Calculated properties

(001)-oriented cryolite-type sodium hexafluoroscandate surface, 16.2-Å-thick slab | r2SCAN | electron affinity: 0.65 eV
MgSn4ZnO6, sheet | r2SCAN+D3(BJ) (remark: doubtful) | electron affinity: 2.59 eV
Sr2CeO4 [Pbam], (010) surface, 15.4 Å film | r2SCAN | electron affinity: 1.79 eV
(112̄0)-oriented ordered Mg₀.₂Hg₀.₆Zn₀.₂Te surface [R3m], 6.8-Å-thick slab | r2SCAN | electron affinity: 3.84 eV
(110)-oriented Al1 Ga2 N3 surface [C222₁], 8.5-Å-thick slab | r2SCAN | electron affinity: 5.66 eV
(101̄1)-oriented Ba2 Sb2 Sr1 surface [P3̄m1], 12.3-Å-thick slab | r2SCAN+rVV10 | electron affinity: 1.70 eV
K2UO4 [I4/mmm], (001) surface, 13.2 Å film | HSE06 | electron affinity: 0.79 eV
BiSO3F [P21/m], (110) surface, 7.6 Å film | LDA | electron affinity: 3.33 eV
AlBN2 [P-4m2], (100) surface, 4.2 Å film | LDA | electron affinity: 4.70 eV
(100)-oriented ordered Sr₀.₂Ca₀.₈S surface [C2/m], 11.6-Å-thick slab | HISS | electron affinity: 2.82 eV
Fr2Zn2Te3 [C2/m], (010) surface, 8.9 Å film | PBEsol (remark: doubtful: the cells may differ in a second way, such as a distortion that only some of them made, so their differences needn't come from the stated change) | electron affinity: 2.67 eV
(010)-oriented LiC₂HO₂ surface [P1̄], 14.1-Å-thick slab | LDA | electron affinity: 3.64 eV
(100)-oriented Ag1 Al2 Cu1 Te4 surface [I4̄2m], 15.2-Å-thick slab | HSE06 | electron affinity: 4.34 eV
(100)-oriented ordered Cd₀.₆Zn₀.₄S₀.₆Se₀.₄ surface [Imm2], 8.1-Å-thick slab | r2SCAN+rVV10 | electron affinity: 4.02 eV
Ge6 Se8 Sn1, neutral Sn-on-Se antisite (next to 2 Ge and 1 Sn) in a sheet, supercell size: 30 atoms | LDA | electron affinity: 4.76 eV
(010)-oriented N3 W1 Y1 surface [Pmc2₁], 11.8-Å-thick slab | HISS | electron affinity: 3.27 eV